DFT results

| Compound | Symmetry | Functional | Remark | Calculated bandgap [eV] |
|---|---|---|---|---|
| CaCuDyTe3 | P2_1/m | r2SCAN+rVV10 | 4f levels left out | 0.6 |
| Dy2K3PmSe6 | C2/m | r2SCAN+rVV10 | 4f levels left out | 2.2 |
| SrSiTeO6 | P312 | HSE06 | - | 5.4 |
| AmCe3O16V4 | P-4m2 | HSE06 | - | 1.8 |
| C12H38CuN16O12 | P-1 | HSE06 | - | 3.4 |
| AuBiO6Sr2 | C2/m | HSE06 | - | 3.0 |
| BaNa2Se4Ti | I-42m | HSE06 | - | 2.5 |
| CsFeCr2O8 | C2/m | HSE06 | - | 3.1 |